compound, space group, case, method, remark, result
Ba2CaAl2P4, C2/m, at 600 K, r2SCAN+rVV10, -, "single-grain lattice thermal conductivity κ_l (a axis, 100 nm grain) 1.3 W m-1 K-1; lattice thermal conductivity κ_L of an individual 100 nm crystallite along the b axis 2.3 W m-1 K-1; phonon thermal conductivity in the c direction inside one 100 nm grain 0.94 W m-1 K-1"
zinc orthogermanate (Zn2GeO4), P4_122, -, r2SCAN meta-GGA, -, vibrational free energy at 50 K 68 meV per atom; vibrational free energy at 100 K 67 meV per atom; vibrational free energy at 200 K 59 meV per atom; vibrational free energy at 298 K 44 meV per atom; vibrational free energy at 600 K -38 meV per atom; vibrational free energy at 1000 K -202 meV per atom
O11 P3 Ru1 Si1, R-3c, temperature: 300 K, r2SCAN meta-GGA, -, lattice thermal conductivity κ_L 4.9 W m-1 K-1; lattice thermal conductivity κ_l in the absence of isotopic disorder 4.9 W m-1 K-1; κ_L at 100 nm grain size 3.3 W m-1 K-1; phonon thermal diffusivity D_ph 2.4 mm²/s; C_V/V 2.08 MJ/(m³ K); heat-capacity-weighted relative anharmonic linewidth (% of phonon frequency) 1.4
barium disulfide (BaS2), C2/c, -, r2SCAN+SOC, -, relaxation-time-normalized electrical conductivity of the undoped crystal along its most conductive axis at 900 K 0.00057 ×10¹⁸ per Ω m s; undoped electrical conductivity over relaxation time along the second principal axis at 900 K 0.00016 ×10¹⁸ per Ω m s; lowest principal conductivity over scattering time at 900 K without doping 2.1e-05 ×10¹⁸ per Ω m s
ZnSnSbAs, Cc, -, HSE06+SOC, -, n_i at 300 K 1.4e+14 per cm³; n_i at 600 K 4.4e+16 per cm³; n_i at 900 K 5.5e+17 per cm³
KZn(BH4)Cl2, P21/m, holes, r2SCAN+SOC, "The holes are so heavy that they may hop rather than move in bands, which the calculation assumes", maximum S²σ/τ at 300 K 9.2 ×10¹⁰ W/(m K² s); maximum S²σ/τ at 600 K 12 ×10¹⁰ W/(m K² s); maximum S²σ/τ at 900 K 13 ×10¹⁰ W/(m K² s)
Cr(BF4)F, C2/c, -, r2SCAN+U, -, hull distance 0.0 meV per atom; mass per unit volume 2.73 g/cc
manganese perrhenate (MnRe2O8), C2/m, -, r2SCAN+U+rVV10, -, mean on-site interatomic force constant (IFC) for Mn 133 N/m; mean on-site interatomic force constant (IFC) for Re 1250 N/m; mean on-site interatomic force constant (IFC) for O 311 N/m
Al1 Ca3 Na3 P4, P6_3mc, -, r2SCAN meta-GGA, -, ν of the strongest IR band 168 1/cm; intensity of the strongest IR band 826 km/mol; total infrared intensity 4936 km/mol; highest LO frequency of the IR-active modes 435 1/cm
Sn1 Y1 Zn1, P6_3/mmc, hole carriers, HSE06+SOC, -, absolute Seebeck coefficient S(T = 900 K) at doping level N = 1e+18 cm⁻³ -26 uV/K; absolute Seebeck coefficient S(T = 900 K) at doping level N = 1e+19 cm⁻³ -26 uV/K; absolute Seebeck coefficient S(T = 900 K) at doping level N = 1e+20 cm⁻³ -25 uV/K; absolute Seebeck coefficient S(T = 900 K) at doping level N = 1e+21 cm⁻³ -9 uV/K
Ca2ZnSbAs, P21/m, -, r2SCAN and r2SCAN+rVV10, -, highest LO frequency of the IR-active modes 290 1/cm
Ag3 F7 Sn1, Cm, -, r2SCAN meta-GGA, signs depend on the cell's orientation, frequency-doubling coefficient d11 -4.85 pm/V; frequency-doubling coefficient d31 3.34 pm/V; frequency-doubling coefficient d33 -1.87 pm/V; frequency-doubling coefficient d13 1.25 pm/V; frequency-doubling coefficient d12 -1.23 pm/V; frequency-doubling coefficient d32 1.19 pm/V
Ge1 Ir1 Se1, P2_1, -, r2SCAN meta-GGA, -, vibrational free energy at 50 K 34 meV per atom; vibrational free energy at 100 K 32 meV per atom; vibrational free energy at 200 K 16 meV per atom; vibrational free energy at 298 K -10 meV per atom; vibrational free energy at 600 K -134 meV per atom; vibrational free energy at 1000 K -357 meV per atom
Hf1 O6 V2, C2/m, -, r2SCAN+U and HSE06, -, ν of the strongest IR band 845 1/cm; intensity of the strongest IR band 3760 km/mol; total infrared intensity 11496 km/mol; highest LO frequency of the IR-active modes 1060 1/cm
Mg1 O3 Pt1, R3c, hole carriers, r2SCAN+SOC, "The undoped crystal's own electrons and holes change the coefficient by 10 μV/K or more up to 10¹⁸ per cm³ at 900 K, and the second set's often at heavier doping and lower temperature too. Those values hang on the gap, and on giving electrons and holes the same relaxation time. r2SCAN usually makes a gap too narrow. HSE06 gives these bands a gap of 2.71 eV", absolute Seebeck coefficient S(T = 600 K) at doping level N = 1e+18 cm⁻³ 777 uV/K; absolute Seebeck coefficient S(T = 600 K) at doping level N = 1e+19 cm⁻³ 579 uV/K; absolute Seebeck coefficient S(T = 600 K) at doping level N = 1e+20 cm⁻³ 381 uV/K; absolute Seebeck coefficient S(T = 600 K) at doping level N = 1e+21 cm⁻³ 189 uV/K
CaTi3O7, Pnma, -, r2SCAN meta-GGA, -, per-axis rms displacement of Ca atoms from equilibrium at 298 K 0.091 angstrom; per-axis rms displacement of Ti atoms from equilibrium at 298 K 0.075 angstrom; per-axis rms displacement of O atoms from equilibrium at 298 K 0.098 angstrom